crystal, space group, case, method, remark, ²⁷Al isotropic hyperfine coupling constant [MHz], axial part b of the aluminum-27 hyperfine interaction (A∥ = A_iso + 2b) [MHz]
α-aluminum(III) oxide, R-3c, "iron incorporated on the aluminum sublattice, charge +2, spin 3/2, about C3 symmetry, nucleus: Al with 6 O at 1.82 to 2.03 Å, 2.84 Å from the atom with the most spin, mean of 3 alike", r2SCAN on HSE06 geometries, the isotropic part lacks core polarization, 2.91, 1.06
aluminium nitride, -, "carbon incorporated on the aluminum sublattice, charge -2, spin 1/2, about Cs symmetry, nucleus: Al with 4 N at 1.83 to 1.91 Å, 4.39 Å from the atom with the most spin", HSE06, this charge is never the stable one; the isotropic part lacks core polarization, 7.40, 0.71